Relaxed structures from a DFT study of these cases:
- N on Ge's site with added H near the interface of pseudomorphic Si0.5Ge0.5 on Si(001)
- N on Ge's site near the interface of pseudomorphic Si0.5Ge0.5 on Si(001)

They can include metastable forms and reference structures, such as a clean host or a free molecule. Learned potentials proposed many of the starting structures, and made any amorphous part.

A periodic cell (Ge59HNSi180, charge +2), relaxed in r2SCAN:
241
Lattice="12.174 0 0 0 12.174 0 0 0 33.1968" pbc="T T T"
Ge 7.913 0.592 0.703
Si 11.595 1.814 0.688
Si 3.046 3.017 0.749
Si 6.679 4.267 0.685
Ge 10.349 5.468 0.675
Ge 1.838 6.668 0.726
Si 5.47 7.962 0.699
Ge 9.123 9.161 0.709
Ge 0.636 10.304 0.714
Si 4.274 11.569 0.741
Ge 0.032 0.014 2.121
Si 3.655 1.2 2.131
Ge 7.255 2.451 2.116
Ge 11.003 3.627 2.108
Si 2.42 4.817 2.124
Ge 6.081 6.111 2.069
Ge 9.793 7.315 2.134
Si 1.239 8.491 2.14
Si 4.902 9.757 2.11
Si 8.487 10.955 2.136
Si 1.866 0.593 3.532
Si 5.453 1.79 3.525
Ge 9.136 3.036 3.522
Si 0.634 4.25 3.528
Ge 4.238 5.472 3.512
Ge 7.915 6.726 3.535
Si 11.643 7.868 3.524
Ge 3.076 9.132 3.526
Si 6.695 10.351 3.522
Ge 10.328 11.546 3.514
Ge 1.233 2.418 4.947
Si 0.033 6.058 4.899
Si 3.671 7.295 4.928
Si 7.303 8.555 4.916
Ge 10.996 9.687 4.915
Si 2.468 10.976 4.926
Si 6.091 12.168 4.899
Ge 9.735 1.204 4.989
Ge 4.874 3.618 4.952
Ge 8.51 4.866 4.967
Si 7.866 0.602 6.322
Ge 1.854 6.652 6.319
Ge 5.512 7.878 6.32
Ge 9.145 9.066 6.346
Si 4.28 11.582 6.269
Si 11.587 1.802 6.37
Si 3.046 3.048 6.364
Si 6.704 4.213 6.356
Ge 10.406 5.463 6.353
Ge 0.646 10.366 6.357
Ge 3.675 1.206 7.733
Si 7.282 2.402 7.705
Si 11.006 3.61 7.728
Si 2.482 4.849 7.746
Ge 4.875 9.774 7.691
Ge 8.552 10.978 7.727
Si 0.018 0.018 7.775
Ge 6.141 6.026 7.794
Si 9.736 7.249 7.788
Ge 1.19 8.47 7.793
Si 1.837 0.582 9.135
Si 5.513 1.837 9.122
Ge 9.144 3 9.073
Si 4.268 5.439 9.14
Si 10.409 11.5 9.124
Ge 0.646 4.231 9.15
Si 7.99 6.645 9.201
Ge 3.053 9.162 9.155
Ge 6.712 10.349 9.157
Ge 11.513 7.809 9.271
Ge 9.725 1.156 10.527
Si 1.308 2.417 10.537
Si 4.886 3.629 10.489
Ge 3.703 7.289 10.541
Si 2.427 10.998 10.537
Ge 6.125 0.052 10.575
Ge 8.596 4.791 10.62
Ge 7.328 8.479 10.573
Si 10.914 9.723 10.567
Si 0.024 5.95 10.692
Ge 11.662 1.673 11.843
Si 3.122 3.01 11.897
Si 1.846 6.723 11.913
Ge 0.587 10.386 11.903
Si 7.954 0.599 12.011
Ge 6.669 4.205 11.954
Si 5.496 7.891 11.97
Si 9.133 9.145 11.968
Ge 4.233 11.612 11.954
Ge 10.418 5.274 12.248
Si 2.635 4.928 13.153
Ge 4.893 9.736 13.34
Si 0.002 -0.001 13.416
Si 3.717 1.282 13.362
Si 7.461 2.459 13.357
Ge 6.036 6.07 13.398
Ge 9.669 7.299 13.4
Ge 1.202 8.521 13.359
Si 8.575 10.959 13.363
H 1.172 4.443 13.726
N 10.748 3.926 13.784
Ge 1.863 0.65 14.731
Si 9.306 3.241 14.655
Ge 5.578 1.872 14.77
Si 12.156 4.184 14.806
Si 4.193 5.459 14.831
Si 7.862 6.682 14.82
Ge 11.505 7.996 14.806
Ge 3.058 9.112 14.79
Ge 6.733 10.398 14.771
Si 10.352 11.592 14.762
Ge 9.748 1.32 16.085
Ge 1.095 2.478 16.13
Si 6.09 0.029 16.189
Si 4.853 3.666 16.174
Si 8.496 4.875 16.157
Ge 12.114 6.115 16.188
Si 3.625 7.281 16.195
Ge 7.289 8.524 16.202
Si 10.927 9.828 16.201
Ge 2.438 10.982 16.206
Si 7.905 0.667 17.515
Si 3.002 3.097 17.505
Si 6.672 4.281 17.534
Si 11.521 1.822 17.601
Si 10.27 5.494 17.582
Si 1.82 6.689 17.564
Si 5.432 7.914 17.569
Si 9.135 9.17 17.572
Si 0.574 10.375 17.571
Si 4.284 11.602 17.567
Si 12.151 0.009 18.948
Si 3.611 1.258 18.886
Si 7.281 2.463 18.903
Si 10.923 3.672 18.929
Si 2.422 4.879 18.927
Si 6.075 6.1 18.917
Si 9.72 7.338 18.935
Si 1.191 8.531 18.906
Si 4.85 9.758 18.918
Si 8.512 11.009 18.898
Si 1.813 0.63 20.279
Si 5.446 1.859 20.256
Si 9.1 3.062 20.285
Si 0.588 4.274 20.279
Si 4.253 5.489 20.282
Si 7.892 6.722 20.284
Si 11.554 7.924 20.287
Si 3.02 9.148 20.27
Si 6.686 10.376 20.262
Si 10.321 11.583 20.294
Si 6.059 0.025 21.62
Si 9.716 1.238 21.647
Si 1.2 2.451 21.642
Si 4.857 3.669 21.644
Si 8.505 4.893 21.643
Si 12.165 6.1 21.646
Si 3.639 7.323 21.632
Si 7.292 8.552 21.637
Si 10.938 9.752 21.644
Si 2.418 10.973 21.636
Si 7.887 0.624 22.994
Si 11.549 1.841 23.003
Si 3.03 3.058 23
Si 6.684 4.277 23.004
Si 10.336 5.492 23.002
Si 1.819 6.71 23.001
Si 5.466 7.933 22.994
Si 9.117 9.142 23.005
Si 0.593 10.366 22.999
Si 4.247 11.58 22.993
Si 12.159 0.015 24.363
Si 3.64 1.23 24.357
Si 7.293 2.448 24.362
Si 10.947 3.667 24.365
Si 2.427 4.884 24.362
Si 6.077 6.106 24.359
Si 9.729 7.316 24.365
Si 1.206 8.538 24.359
Si 4.858 9.755 24.357
Si 8.505 10.972 24.358
Si 1.817 0.623 25.719
Si 5.468 1.835 25.719
Si 9.123 3.051 25.724
Si 0.601 4.276 25.723
Si 4.255 5.489 25.721
Si 7.905 6.703 25.724
Si 11.558 7.926 25.724
Si 3.035 9.144 25.718
Si 6.685 10.355 25.721
Si 10.334 11.578 25.722
Si 6.079 0.009 27.08
Si 9.733 1.227 27.088
Si 1.214 2.45 27.082
Si 4.866 3.661 27.081
Si 8.515 4.875 27.085
Si 12.168 6.1 27.087
Si 3.643 7.315 27.077
Si 7.297 8.529 27.083
Si 10.947 9.752 27.084
Si 2.429 10.97 27.078
Si 7.904 0.613 28.444
Si 11.567 1.834 28.444
Si 3.043 3.053 28.443
Si 6.692 4.261 28.447
Si 10.344 5.483 28.445
Si 1.824 6.707 28.445
Si 5.471 7.913 28.438
Si 9.122 9.138 28.446
Si 0.607 10.361 28.438
Si 4.256 11.573 28.44
Si 0.012 0.01 29.806
Si 3.65 1.225 29.804
Si 7.297 2.433 29.813
Si 10.959 3.657 29.808
Si 2.439 4.88 29.805
Si 6.077 6.086 29.803
Si 9.729 7.308 29.803
Si 1.218 8.538 29.802
Si 4.866 9.74 29.792
Si 8.518 10.966 29.808
Si 1.84 0.608 31.178
Si 5.467 1.83 31.177
Si 9.132 3.038 31.164
Si 0.622 4.256 31.164
Si 4.26 5.479 31.178
Si 7.9 6.697 31.163
Si 11.563 7.92 31.151
Si 3.051 9.136 31.164
Si 6.685 10.35 31.159
Si 10.358 11.575 31.157
Si 9.769 1.221 32.528
Si 1.24 2.436 32.541
Si 8.488 4.856 32.511
Si 0.01 6.093 32.494
Si 3.671 7.319 32.529
Si 7.282 8.523 32.519
Si 10.962 9.746 32.505
Si 2.478 10.959 32.538
Si 6.059 12.165 32.524
Si 4.847 3.648 32.551

A periodic cell (Ge59HNSi180, charge +2), relaxed in r2SCAN:
241
Lattice="12.174 0 0 0 12.174 0 0 0 33.1968" pbc="T T T"
Ge 7.915 0.6 0.701
Si 11.596 1.822 0.685
Si 3.053 3.028 0.741
Si 6.685 4.274 0.684
Ge 10.354 5.478 0.677
Ge 1.843 6.678 0.727
Si 5.475 7.972 0.7
Ge 9.126 9.169 0.712
Ge 0.638 10.315 0.712
Si 4.274 11.578 0.737
Ge 0.034 0.025 2.119
Si 3.663 1.215 2.122
Ge 7.261 2.459 2.118
Ge 11.009 3.635 2.108
Si 2.428 4.825 2.121
Ge 6.094 6.122 2.067
Ge 9.8 7.325 2.138
Si 1.245 8.503 2.138
Si 4.904 9.769 2.108
Si 8.49 10.967 2.136
Si 1.874 0.617 3.521
Si 5.458 1.799 3.525
Ge 9.14 3.049 3.525
Si 0.64 4.264 3.527
Ge 4.247 5.485 3.505
Ge 7.917 6.746 3.544
Si 11.649 7.887 3.528
Ge 3.076 9.153 3.527
Si 6.694 10.369 3.523
Ge 10.329 11.563 3.516
Si 6.094 0.005 4.906
Ge 1.239 2.433 4.945
Ge 4.881 3.632 4.945
Si 0.043 6.074 4.894
Si 3.681 7.309 4.917
Si 7.309 8.581 4.919
Ge 11.005 9.708 4.915
Si 2.479 11.01 4.914
Ge 9.738 1.221 4.994
Ge 8.517 4.882 4.968
Si 7.868 0.621 6.33
Ge 1.866 6.668 6.314
Ge 5.508 7.902 6.319
Ge 0.655 10.426 6.341
Si 4.284 11.6 6.282
Si 11.592 1.822 6.375
Si 3.055 3.062 6.36
Si 6.705 4.228 6.355
Ge 10.412 5.49 6.351
Ge 9.144 9.115 6.352
Ge 3.683 1.226 7.737
Si 7.272 2.418 7.708
Si 11.02 3.639 7.722
Si 2.498 4.862 7.739
Ge 1.234 8.533 7.734
Ge 4.875 9.784 7.706
Si 0.021 0.049 7.79
Ge 6.14 6.046 7.784
Si 9.743 7.287 7.767
Ge 8.581 11.024 7.755
Si 1.848 0.619 9.145
Si 5.507 1.862 9.145
Ge 9.145 3.016 9.054
Ge 0.658 4.258 9.15
Si 4.273 5.452 9.151
Si 7.989 6.676 9.179
Ge 11.545 7.94 9.172
Ge 3.054 9.168 9.183
Ge 6.728 10.363 9.151
Si 10.416 11.595 9.193
Si 1.312 2.424 10.545
Si 4.858 3.645 10.521
Si 0.07 6.114 10.539
Si 2.42 11.017 10.538
Ge 6.127 0.054 10.566
Ge 9.747 1.26 10.605
Ge 8.576 4.803 10.572
Ge 3.686 7.277 10.568
Ge 7.333 8.49 10.569
Si 10.928 9.768 10.567
Ge 0.575 10.458 11.932
Ge 4.238 11.612 11.949
Si 7.952 0.577 12.014
Ge 11.641 1.958 12.027
Si 3.079 3.077 11.956
Ge 6.675 4.21 11.959
Ge 10.491 5.385 12.01
Si 1.84 6.688 11.962
Si 5.505 7.888 11.965
Si 9.16 9.108 11.96
H 0.288 4.145 12.289
N 11.691 3.884 12.915
Si 3.667 1.273 13.336
Si 7.345 2.398 13.348
Ge 1.212 8.547 13.33
Ge 4.896 9.729 13.334
Si 12.153 0.071 13.436
Si 2.471 4.89 13.364
Ge 6.067 6.075 13.399
Ge 9.729 7.258 13.415
Si 8.584 10.925 13.356
Si 0.509 4.233 14.512
Ge 1.867 0.615 14.755
Ge 5.486 1.83 14.8
Si 4.235 5.467 14.801
Si 7.893 6.651 14.801
Ge 11.556 7.972 14.806
Ge 3.068 9.086 14.782
Ge 6.743 10.367 14.764
Si 10.352 11.555 14.765
Si 8.946 3.01 14.897
Ge 1.119 2.485 16.082
Ge 12.111 5.998 16.079
Ge 9.713 1.194 16.172
Si 4.845 3.672 16.171
Si 8.474 4.864 16.189
Si 3.638 7.253 16.187
Ge 7.304 8.487 16.192
Si 10.937 9.79 16.197
Ge 2.446 10.94 16.203
Si 6.087 12.163 16.187
Si 2.998 3.075 17.506
Si 10.299 5.448 17.549
Si 1.798 6.639 17.506
Si 7.854 0.592 17.591
Si 11.537 1.828 17.571
Si 6.638 4.257 17.57
Si 5.438 7.891 17.564
Si 9.142 9.137 17.568
Si 0.579 10.349 17.568
Si 4.281 11.569 17.575
Si 12.163 0.003 18.922
Si 3.623 1.239 18.879
Si 7.279 2.439 18.922
Si 10.926 3.646 18.924
Si 2.417 4.864 18.913
Si 6.065 6.087 18.935
Si 9.736 7.295 18.909
Si 1.188 8.485 18.876
Si 4.86 9.728 18.92
Si 8.511 10.945 18.934
Si 1.817 0.612 20.271
Si 5.439 1.837 20.273
Si 9.107 3.041 20.29
Si 0.59 4.255 20.275
Si 4.236 5.472 20.287
Si 7.905 6.696 20.274
Si 11.558 7.897 20.273
Si 3.016 9.111 20.252
Si 6.679 10.337 20.288
Si 10.336 11.569 20.286
Si 6.064 0.002 21.627
Si 9.722 1.216 21.646
Si 1.205 2.432 21.636
Si 4.852 3.654 21.648
Si 8.508 4.872 21.643
Si 12.166 6.08 21.642
Si 3.636 7.304 21.637
Si 7.301 8.515 21.645
Si 10.95 9.732 21.631
Si 2.421 10.945 21.619
Si 7.892 0.607 22.997
Si 11.553 1.826 23.002
Si 3.026 3.042 23.004
Si 6.684 4.262 23.004
Si 10.338 5.476 23.002
Si 1.815 6.695 23.002
Si 5.467 7.91 22.996
Si 9.127 9.128 23
Si 0.598 10.347 22.993
Si 4.243 11.557 22.989
Si 3.64 1.211 24.354
Si 7.296 2.433 24.361
Si 10.95 3.653 24.363
Si 2.427 4.87 24.364
Si 6.079 6.087 24.363
Si 9.736 7.304 24.363
Si 1.21 8.524 24.359
Si 4.864 9.737 24.354
Si 8.513 10.956 24.356
Si 12.166 12.173 24.358
Si 1.817 0.611 25.719
Si 5.469 1.822 25.716
Si 9.124 3.041 25.722
Si 0.601 4.266 25.725
Si 4.255 5.477 25.723
Si 7.91 6.695 25.722
Si 11.561 7.917 25.724
Si 3.038 9.132 25.716
Si 6.688 10.345 25.717
Si 10.338 11.567 25.719
Si 9.738 1.218 27.085
Si 1.216 2.44 27.082
Si 4.869 3.649 27.08
Si 8.52 4.867 27.084
Si 12.172 6.093 27.087
Si 3.648 7.306 27.078
Si 7.303 8.521 27.08
Si 10.952 9.744 27.083
Si 2.434 10.96 27.075
Si 6.084 12.172 27.077
Si 7.907 0.609 28.44
Si 11.567 1.829 28.443
Si 3.044 3.048 28.442
Si 6.695 4.256 28.444
Si 10.347 5.479 28.445
Si 1.828 6.703 28.445
Si 5.476 7.909 28.436
Si 9.126 9.134 28.444
Si 0.611 10.355 28.436
Si 4.258 11.568 28.438
Si 0.015 0.006 29.803
Si 3.654 1.221 29.802
Si 7.302 2.43 29.81
Si 10.964 3.654 29.807
Si 2.444 4.877 29.805
Si 6.084 6.084 29.8
Si 9.734 7.306 29.803
Si 1.223 8.535 29.801
Si 4.872 9.738 29.789
Si 8.522 10.964 29.805
Si 1.84 0.61 31.175
Si 5.47 1.832 31.173
Si 9.135 3.04 31.162
Si 0.625 4.258 31.163
Si 4.267 5.484 31.176
Si 7.905 6.699 31.163
Si 11.567 7.922 31.151
Si 3.055 9.138 31.162
Si 6.688 10.353 31.156
Si 10.359 11.575 31.154
Si 9.773 1.224 32.525
Si 1.244 2.439 32.54
Si 4.856 3.654 32.547
Si 8.496 4.859 32.511
Si 0.016 6.096 32.494
Si 3.678 7.323 32.528
Si 7.287 8.528 32.517
Si 10.966 9.75 32.505
Si 2.481 10.963 32.534
Si 6.062 12.169 32.521

A periodic cell (Ge59HNSi180), relaxed in HSE06:
241
Lattice="12.174 0 0 0 12.174 0 0 0 33.1968" pbc="T T T"
Ge 7.913 0.577 0.7
Si 11.596 1.798 0.684
Si 3.047 3.001 0.745
Si 6.674 4.247 0.674
Ge 10.348 5.45 0.669
Ge 1.84 6.649 0.721
Si 5.47 7.951 0.693
Ge 9.125 9.143 0.704
Ge 0.638 10.289 0.713
Si 4.274 11.555 0.738
Si 3.655 1.183 2.129
Ge 7.25 2.436 2.116
Ge 11.001 3.607 2.107
Si 2.419 4.796 2.123
Ge 6.075 6.089 2.056
Ge 9.793 7.294 2.133
Si 1.243 8.47 2.138
Si 4.905 9.744 2.106
Si 8.49 10.937 2.132
Ge 0.031 12.172 2.125
Si 1.869 0.576 3.536
Si 5.449 1.768 3.53
Ge 9.132 3.015 3.53
Si 0.634 4.229 3.531
Ge 4.237 5.452 3.514
Ge 7.905 6.695 3.527
Si 11.647 7.844 3.523
Ge 3.079 9.113 3.526
Si 6.7 10.331 3.518
Ge 10.325 11.525 3.524
Si 0.034 6.034 4.9
Si 3.672 7.274 4.936
Si 7.293 8.52 4.901
Ge 11 9.656 4.915
Si 2.473 10.955 4.924
Si 6.102 12.143 4.897
Ge 9.729 1.184 5.004
Ge 1.232 2.398 4.956
Ge 4.869 3.598 4.961
Ge 8.506 4.845 4.977
Si 7.855 0.589 6.345
Ge 1.853 6.626 6.329
Ge 5.512 7.855 6.334
Ge 9.128 9.026 6.327
Si 4.297 11.55 6.263
Si 11.585 1.777 6.386
Si 3.043 3.027 6.382
Si 6.699 4.189 6.373
Ge 10.408 5.437 6.363
Ge 0.65 10.343 6.358
Ge 3.705 1.168 7.715
Si 7.274 2.393 7.741
Si 11.006 3.586 7.743
Ge 4.868 9.746 7.713
Ge 8.546 10.927 7.702
Si 2.47 4.823 7.769
Ge 6.136 6 7.819
Si 9.731 7.225 7.789
Ge 1.187 8.445 7.802
Si 0.023 12.158 7.771
Si 1.877 0.541 9.097
Ge 9.15 2.976 9.106
Si 10.391 11.449 9.093
Si 5.49 1.843 9.161
Ge 0.642 4.186 9.186
Si 4.256 5.415 9.168
Si 7.994 6.623 9.218
Ge 3.048 9.114 9.19
Ge 6.714 10.343 9.17
Ge 11.506 7.779 9.277
Ge 9.751 1.072 10.479
Si 1.351 2.318 10.485
Si 2.428 10.968 10.534
Ge 6.14 0.058 10.598
Si 4.82 3.619 10.555
Ge 3.668 7.234 10.595
Ge 7.324 8.466 10.588
Si 10.924 9.699 10.562
Ge 8.605 4.784 10.661
Si 0.01 5.932 10.709
Ge 11.686 1.635 11.775
Ge 0.604 10.33 11.924
Si 7.986 0.637 12.014
Si 3.023 3.035 11.962
Ge 6.647 4.214 11.969
Si 1.827 6.617 11.983
Si 5.484 7.875 11.986
Si 9.127 9.178 11.972
Ge 4.23 11.612 11.955
Ge 10.407 5.353 12.306
H 11.288 2.893 12.527
Ge 1.2 8.466 13.349
Ge 4.886 9.735 13.345
Si 3.72 1.292 13.356
Si 7.528 2.512 13.375
Si 2.224 4.786 13.369
Ge 5.973 6.056 13.434
Ge 9.645 7.364 13.436
Si 8.583 10.995 13.365
Si 0.032 12.133 13.356
N 10.763 4.219 13.912
Ge 1.852 0.671 14.722
Si 9.382 3.374 14.681
Si 0.211 4.343 14.663
Si 10.383 11.627 14.741
Ge 5.599 1.904 14.757
Si 4.069 5.428 14.786
Si 7.823 6.701 14.827
Ge 11.511 8.01 14.84
Ge 3.044 9.102 14.792
Ge 6.735 10.421 14.767
Ge 9.778 1.376 16.051
Ge 1.09 2.551 16.081
Si 6.097 0.058 16.183
Si 4.841 3.699 16.16
Si 8.493 4.93 16.192
Ge 12.145 6.126 16.219
Si 3.622 7.265 16.191
Ge 7.285 8.55 16.21
Si 10.934 9.868 16.2
Ge 2.435 10.997 16.192
Si 7.926 0.701 17.489
Si 2.997 3.104 17.488
Si 6.66 4.308 17.53
Si 11.545 1.863 17.579
Si 10.287 5.527 17.591
Si 1.826 6.73 17.589
Si 5.423 7.925 17.564
Si 9.144 9.195 17.57
Si 0.579 10.401 17.577
Si 4.286 11.619 17.557
Si 12.157 0.045 18.936
Si 3.612 1.276 18.877
Si 7.282 2.483 18.889
Si 10.925 3.692 18.925
Si 2.428 4.893 18.919
Si 6.074 6.12 18.92
Si 9.728 7.364 18.938
Si 1.197 8.565 18.922
Si 4.849 9.774 18.91
Si 8.519 11.04 18.884
Si 5.449 1.87 20.244
Si 6.691 10.394 20.247
Si 1.818 0.648 20.275
Si 9.101 3.078 20.276
Si 0.592 4.29 20.273
Si 4.252 5.502 20.28
Si 7.897 6.741 20.28
Si 11.559 7.946 20.293
Si 3.026 9.174 20.278
Si 10.329 11.606 20.282
Si 6.061 0.038 21.61
Si 9.716 1.254 21.64
Si 1.204 2.467 21.637
Si 4.862 3.679 21.637
Si 8.508 4.907 21.635
Si 12.169 6.113 21.641
Si 3.64 7.337 21.629
Si 7.293 8.57 21.629
Si 10.941 9.775 21.64
Si 2.421 10.994 21.639
Si 7.888 0.632 22.987
Si 11.551 1.852 22.995
Si 3.034 3.068 22.994
Si 6.688 4.286 22.997
Si 10.339 5.501 22.996
Si 1.821 6.721 22.997
Si 5.469 7.945 22.988
Si 9.119 9.155 22.998
Si 0.595 10.379 22.998
Si 4.252 11.593 22.991
Si 12.16 0.026 24.359
Si 3.643 1.241 24.354
Si 7.295 2.455 24.355
Si 10.948 3.675 24.359
Si 2.43 4.892 24.356
Si 6.079 6.114 24.352
Si 9.73 7.325 24.357
Si 1.206 8.547 24.354
Si 4.859 9.763 24.352
Si 8.505 10.981 24.353
Si 1.819 0.628 25.714
Si 5.472 1.84 25.714
Si 9.125 3.053 25.717
Si 0.604 4.279 25.716
Si 4.258 5.493 25.715
Si 7.908 6.707 25.717
Si 11.558 7.93 25.718
Si 3.035 9.147 25.712
Si 6.686 10.359 25.715
Si 10.334 11.581 25.716
Si 6.08 0.01 27.074
Si 9.734 1.228 27.083
Si 1.215 2.452 27.076
Si 4.868 3.663 27.076
Si 8.516 4.876 27.079
Si 12.169 6.102 27.08
Si 3.644 7.317 27.071
Si 7.298 8.53 27.076
Si 10.947 9.753 27.078
Si 2.429 10.972 27.071
Si 7.905 0.61 28.438
Si 11.568 1.831 28.438
Si 3.045 3.051 28.437
Si 6.694 4.257 28.441
Si 10.345 5.479 28.439
Si 1.825 6.704 28.439
Si 5.472 7.909 28.431
Si 9.123 9.135 28.44
Si 0.608 10.358 28.432
Si 4.256 11.569 28.433
Si 0.012 0.005 29.8
Si 3.649 1.218 29.796
Si 7.297 2.426 29.806
Si 10.959 3.651 29.801
Si 2.439 4.875 29.798
Si 6.078 6.08 29.796
Si 9.729 7.302 29.797
Si 1.218 8.534 29.794
Si 4.866 9.735 29.785
Si 8.518 10.961 29.803
Si 11.564 7.91 31.143
Si 1.84 0.598 31.173
Si 5.466 1.818 31.168
Si 9.133 3.027 31.157
Si 0.623 4.245 31.157
Si 4.261 5.471 31.172
Si 7.9 6.687 31.156
Si 3.051 9.127 31.157
Si 6.684 10.341 31.152
Si 10.359 11.565 31.15
Si 9.771 1.21 32.522
Si 1.24 2.424 32.537
Si 4.844 3.633 32.541
Si 8.485 4.842 32.502
Si 0.01 6.08 32.485
Si 3.672 7.309 32.522
Si 7.281 8.513 32.511
Si 10.964 9.735 32.498
Si 2.479 10.948 32.533
Si 6.058 12.153 32.518
